Simulation summary

Task: estimate the PBEsol result for Hg3ZnSe2TeS (Pm).
Answer: average distance from Te to its 4 nearest neighbors 2.743 Å and average distance from S to its 4 nearest neighbors 2.535 Å

Task: estimate the PBEsol result for Li$_3$NbTe$_2$S$_2$ (Cmm2).
Answer: average distance from Te to its 4 nearest neighbors 2.777 Å